Calculated properties

scandia (Sc$_2$O$_3$) [R$\bar{3}$]
functional: DFT-r2SCAN
hole effective mass in the ab plane: 2.5 m0
c-axis hole mass m$_h$,c: 5.8 m0

NbPd$_6$Ag [P4/mmm]
functional: DFT-r2SCAN
ħω_p (intraband, unscreened): 4.38 eV
lowest bare plasma energy over all polarisations: 3.11 eV
lowest plasmon energy ħω_pl: 8.49 eV
plasmonic figure of merit −ε′/ε″ at 633 nm: 0.07
total solar absorptance of an opaque surface: 38 %
T$_{lum}$ (film thickness 10 nm): 11 %

NdCoSi [P4/nmm]
functional: DFT-r2SCAN
real relative permittivity (n² − k²) at 633 nm: 4.1
ε$_2$ at 633 nm: 17

Ti$_4$RhIn$_3$ [P4/mmm]
functional: DFT-r2SCAN
largest local spin moment inside an integration sphere: 0.59 Bohr magnetons

Cs2TaCl6 [Fm-3m]
functional: DFT-HSE06
calculated energy band gap: 1.36 eV

Ba$_5$Ga$_4$ [C2/m]
functional: DFT-r2SCAN
volume: 35.2 Å^3/atom

MgV$_2$O$_4$ [P1]
functional: r²SCAN+U
splitting between the top valence band and the next same-spin band: 0.01 eV

BiMnO(AsO4) [P-1]
functional: DFT-HSE06
calculated min. direct gap: 3.62 eV
calculated band-gap energy (incl. SOC): 3.39 eV